Simulation summary

gas-phase dissociative ionization e⁻ + Ru(CO)4(PMe3) → Ru(CO)3(PMe3) + CO⁺ + 2 e⁻ | r2SCAN-D4//ωB97X-D3(BJ) (remark: not checked against measurements) | thermochemical threshold at 0 K 15.50 eV
atom of chlorine adsorbed on SH- and H-functionalized Ge(100)-2×1 (one of each on every dimer, SH groups aligned on the same side of the row), adsorbate density 0.78 nm^-2 | HSE06-D3//r2SCAN+rVV10 (remark: not checked against measurements; the program warned about an electronic state; a self-trapped state could be lower; the gap nearly closes, so it's sensitive to the cell and method) | adsorption energy, negative when adsorption is favourable -1.63 eV | adsorption energy relative to ½ Cl2 -0.32 eV
a-Zr2Al2O7, reaction Zr-O + HF → Zr-F + H-O of one molecule with one Zr-O bond, one representative site: d(Zr–O) = 2.38 Å, attacked Zr neighbors 7 O, leaving O neighbors 1 Al + 3 Zr, ∠Zr–O–X = 87°, 90°, 129° from this bond | r2SCAN+rVV10 (remark: this method missed its lab check on reaction energies; a learned potential made the glass; other bonds change too; the search is unsure in glasses with a metal; the molecule splits at another bond first) | ΔG of reaction at 25 °C, 1 bar per gas 0.51 eV | ΔG of reaction at 400 °C, 1 bar per gas 1.12 eV | ΔG of reaction at 900 °C, 1 bar per gas 1.92 eV
gaseous MoOBr⁺, triplet, cation of: bromooxomolybdenum | r2SCAN-D4//ωB97X-D3(BJ) (remark: the singlet is spin-contaminated, so the true gap is probably about twice this) | E(singlet) − E(triplet) 0.17 eV
process e⁻ + CrO(OH) → CrO⁻ + OH (DEA, gas phase) | ωB97M-V//ωB97X-D3(BJ) (remark: not checked against measurements; a ground state's spin is unsure) | thermochemical threshold at 0 K 3.36 eV
reaction SiCl(NCO)(g) + e⁻ → SiCl(g) + NCO⁺(g) + 2e⁻ | ωB97M-V//ωB97X-D3(BJ) (remark: not checked against measurements) | thermochemical threshold at 0 K 16.44 eV
RuOF on Zn-precovered Ru(0001) (13.8 Zn/nm²), supercell area of 1.02 nm² | rev-vdW-DF2 | shortest adsorbate-surface Ru-Ru bond length 2.59 Å | minimum adsorbate–surface Ru–Zn distance 2.59 Å | minimum adsorbate–surface F–Zn distance 1.97 Å | minimum adsorbate–surface O–Zn distance 1.97 Å | intramolecular Ru–F bond length of the adsorbed species 2.16 Å | intramolecular Ru–O bond length of the adsorbed species 1.95 Å
gaseous AlH3(OMe2), name: (dimethyl ether)trihydridoaluminium | binary-encounter-Bethe (BEB) theory on Hartree-Fock orbitals with an ωB97M-V threshold (remark: not checked against measurements) | total ionization cross section at an incident electron energy of 70 eV 11.4 Å² | total ionization cross section at an incident electron energy of 100 eV 10.9 Å² | total ionization cross section at an incident electron energy of 200 eV 8.50 Å² | total ionization cross section at an incident electron energy of 500 eV 4.93 Å² | total ionization cross section at an incident electron energy of 1000 eV 2.97 Å²